crystal	theory	remark	result
step Al(CH3)3I* + Cu* -> Al(CH3)2I* + Cu(CH3)* over Al/Cu-terminated η2-CuAl(001), axes b < c < a	harmonic transition-state theory on RPBE//rev-vdW-DF2	the barrier may be too low, as DFT didn't follow the whole path	log10 of the forward reaction rate per site in s⁻¹ at unit coverages and 200 °C 9.2; log10 of the forward reaction rate per site in s⁻¹ at unit coverages and 300 °C 9.9; log10 of the forward reaction rate per site in s⁻¹ at unit coverages and 400 °C 10.4; log10(k_rev/s⁻¹) at 300 °C, per site at unit coverages 4.8
the reaction SiClI* → SiCl* + I* on Mo/Si-terminated tetragonal MoSi2(110)	harmonic transition-state theory on rev-vdW-DF2	this method missed its lab check on barriers; no saddle, as the path falls straight to the products	200 °C forward rate constant, log10(k/s⁻¹) 11.2; 300 °C forward rate constant, log10(k/s⁻¹) 11.5; 400 °C forward rate constant, log10(k/s⁻¹) 11.6; log10(k_rev/s⁻¹) at 300 °C, per site at unit coverages 10.3
the reaction cyclo[C(CH2CH3)(SiI3)CHCHCHCH]* → cyclo[C(CH2CH3)(SiI2)CHCHCHCH]* + I* on Ni/Si-terminated NiSi(010) (axes b < a < c)	harmonic transition-state theory on optB88-vdW//rev-vdW-DF2	the same calculation in rev-vdW-DF2 missed its lab check on barriers; the surface itself rearranges; further bonds break past the saddle	200 °C forward rate constant, log10(k/s⁻¹) 8.6; 300 °C forward rate constant, log10(k/s⁻¹) 9.5; 400 °C forward rate constant, log10(k/s⁻¹) 10.1; log10(k_rev/s⁻¹) at 300 °C, per site at unit coverages -7.0; log10 of the reactive sticking coefficient at 300 °C 0.0
CH2CH* fragmentation step giving CH2* + CH* on a HfN(100) slab with an Hf/N mixed termination	harmonic transition-state theory on r²SCAN+rVV10//rev-vdW-DF2	the same calculation in rev-vdW-DF2 missed its lab check on barriers	200 °C forward rate constant, log10(k/s⁻¹) -6.1; 300 °C forward rate constant, log10(k/s⁻¹) -2.8; 400 °C forward rate constant, log10(k/s⁻¹) -0.4; log10(k_rev/s⁻¹) at 300 °C, per site at unit coverages 4.9